DFT results

Ba23Bi15KO64S in R3m
functional: r²SCAN
magnetic moment per atom: 0.0 Bohr magnetons per atom

BiSeI (bismuth selenoiodide) in P321
functional: rev-vdW-DF2
interlayer sliding barrier: 0.33 meV Å⁻²
energy barrier for interlayer sliding at the more resistant gap if two exist: 0.66 meV Å⁻²

CaO8SrU2 in R-3m
functional: r²SCAN
shear modulus μ: 61 GPa
elastic modulus: 162 GPa

BiO6RhTe in P-31c
functional: r²SCAN
volume: 13 Å^3/atom

Ge10MoNaSe4Te8 in P3m1, (10-11) surface plane
functional: r²SCAN+rVV10
surface energy σ: 0.4 J m⁻²

AlBe4Co in F-43m, (331) surface plane, spin-unpolarized
functional: r²SCAN
remark: may be polar
surface energy σ: 2.8 J m⁻²

AsInMgTe in Pmn21
functional: HSE06
calculated direct band gap: 1.52 eV
calculated SOC-corrected band gap: 1.36 eV

BBr15F4GaRb15 in R3m
functional: r²SCAN+rVV10
ΔEf: -2.1 eV per atom